DFT results

| compound | system | theory | remark | E_a relative to separately adsorbed reactants [eV] |
|---|---|---|---|---|
| CH₂C(C)CH* + O* → CHC(C)CH* + OH* on Mo(111) | - | optB88-vdW//rev-vdW-DF2 | the same calculation in rev-vdW-DF2 missed its lab check | 1.61 |
| the reaction CH3CH* + O* → CH2CH* + OH* on Ir(211) | - | rev-vdW-DF2 | this method missed its lab check | 1.64 |
| reaction Ru(chd)* + O* → Ru(cyclo[CH2CHCHCHCHCH])* + OH* on Ru(0001) | chd: 1,3-cyclohexadiene | RPBE//rev-vdW-DF2 | - | 1.40 |
| Rh(C₂H₅)Cl₂* + H* → RhCl₂* + C₂H₆* on Rh(111) | - | optB88-vdW//rev-vdW-DF2 | the same calculation in rev-vdW-DF2 missed its lab check | 0.80 |
| reaction Ti(CH3)2Cp2* + H* → Ti(CH3)2(Cp)* + CpH* on Al-terminated Al3Ti(110) | - | rev-vdW-DF2 | this method missed its lab check; only an estimate, as no saddle converged | 2.02 |
| conversion of Al(N(CH₃)₂)2* and ScBr₃* into Al(N(CH₃)₂)2Br* and ScBr₂* on aluminum/scandium-terminated Al₃Sc(111) | - | rev-vdW-DF2 | this method missed its lab check; the top lies below the separated reactants or products | 0.45 |
| reaction CuCl* + Si* → Cu* + SiCl* on Cu(111) | - | RPBE//rev-vdW-DF2 | the saddle is only one stage's, and another may be higher; a lower minimum lies just before the saddle; DFT didn't follow the whole path; the top lies below the separated reactants or products | -0.33 |
| reaction Ta(N(CH3)2)2* + H* → Ta(N(CH3)2)* + HN(CH3)2* on Si-terminated TaSi2(10-12) | - | rev-vdW-DF2 | this method missed its lab check | 1.28 |